{"compound": "Al6AsSb5", "space_group": "C2", "system": "(100) surface, 6.4 Å film", "method": "TPSS", "E_vac − E_VBM [eV]": 5.11}
{"compound": "Hf3Zr2S2Se8", "space_group": "Cm", "system": "freestanding sheet, 1L", "method": "r2SCAN+rVV10", "E_vac − E_VBM [eV]": 6.03}
{"compound": "Rb2NaRhCl6", "space_group": "P-3m1", "system": "(10-10) slab, film thickness 12.0 Å", "method": "DFT-r2SCAN", "E_vac − E_VBM [eV]": 5.61}
{"compound": "ZnPbF6", "space_group": "R-3", "system": "(10-10) surface, 4.6 Å film", "method": "DFT (LDA)", "E_vac − E_VBM [eV]": 8.70}
{"compound": "ordered Si0.5Sn0.5", "space_group": "P-3m1", "system": "(10-10) slab, slab thickness 11.0 Å, H-passivated", "method": "DFT-PBEsol", "E_vac − E_VBM [eV]": 4.46}
{"compound": "CuGaSTe", "space_group": "Cc", "system": "(010) surface, 12.0 Å film", "method": "BEEF-vdW", "E_vac − E_VBM [eV]": 5.34}
{"compound": "ilmenite-type zinc metagermanate", "system": "(10-11) slab, film thickness 8.2 Å", "method": "DFT-r2SCAN", "E_vac − E_VBM [eV]": 7.43}
{"compound": "AcPtI", "system": "Br incorporated on the I sublattice in a sheet, doped with 25% bromine", "method": "rMGGAC", "remark": "doubtful", "E_vac − E_VBM [eV]": 4.73}